DFT results

Al2AsIn3Sb4 (R3m), -1.5% biaxial strain in the (0001) plane by r2SCAN (remark: without LO-TO splitting) → highest phonon wavenumber at q = 0 (without LO–TO splitting) 355 cm^-1
AlCl6Cs2K (Fm-3m) by PET-OMAD-S (machine-learned potential) → vL (polycrystal) 3.246 km s⁻¹, polycrystalline transverse sound velocity 1.759 km s⁻¹, elastic Debye temperature θD 189.4 K
CdH6Pt (R-3) by HSE06 → computed band-gap energy 1.7 eV
CuTi4 (I4/m) by PBEsol → DOS near EF (about ±0.2 eV) 1.493 states/eV per atom
AgInSe2O8 (C2/m) by SevenNet-0 (machine-learned potential) → volume 16 A^3/atom
CaF4Sr (I4_1/amd) by HISS → volume 15 A^3/atom
RbSbTe2 (R-3m) by r2SCAN (remark: doubtful) → direction-averaged hole mass mh (harmonic mean) 0.958 m_0
CdMnS2 (Pmm2) by r²SCAN+rVV10 (remark: not the ground state) → electron effective mass 0.15 m_0
AlSiTe3 (C2/m) by DD-r²SCANH → computed band-gap energy 1.9 eV
CdMg2O3 (P-3m1) by HSE12 → computed band-gap energy 4.1 eV
Ru2Co2Ni (P2/m), -1% biaxial strain in the (001) plane by PBEsol → frequency of the lowest Γ-point optical mode (negative values denote imaginary frequencies) 92.25 cm^-1
BGa3Sb4 (R3m) by r2SCAN → DOS near EF (about ±0.2 eV) 0.031 states/eV per atom
Au2Ge2TiY (P3m1), on the lattice of YScAu2Ge2 by PBEsol+SOC → magnetic moment per atom 0.2 μB per atom
Mo2Nb4Ti3 (P-3m1) by PBEsol (remark: doubtful) → phonon contribution to the basal-plane electrical resistivity at 300 K 57.47 μΩ·cm, ρc (phonon-limited, 300 K) 53.69 μΩ·cm, λep 1.146, average distance an electron travels between collisions at 300 K 1.490 nm
LaTeF (P63/mmc) by r2SCAN (remark: without LO-TO splitting) → highest phonon wavenumber at q = 0 (without LO–TO splitting) 256 cm^-1
Li2PbRaSe4 (I-42m) by rVV10 → computed direct band gap 0.465 eV
Li2Ba2SbAs (P-6m2) by PET-OMat-S+D3(BJ) (machine-learned potential) (remark: without LO-TO splitting) → highest phonon wavenumber at q = 0 (without LO–TO splitting) 374 cm^-1
CsKNa2C4 (Pmm2) by LDA (remark: doubtful: it includes the strain energy of another functional's geometry) → formation energy from the elements 0.3 eV per atom
Ti5AlC2 (P-6m2) by HSE12s → computed band-gap energy 0.0 eV
NbSeSnTe3 (P3m1) by rVV10 → volume 29 A^3/atom
Ag2Al3La (P6/mmm) by SCAN → DOS near EF (about ±0.2 eV) 0.281 states/eV per atom
cubic BaO3Pb (Pm-3m) by r²SCAN+D3(BJ) → computed band-gap energy 0.0 eV
Co2Ge2Zn (P-3m1) by HSE06 → bulk modulus B0 162 GPa
Mo4Ta (P-1) by PET-MAD-S 1.6 (machine-learned potential) → volume 16 A^3/atom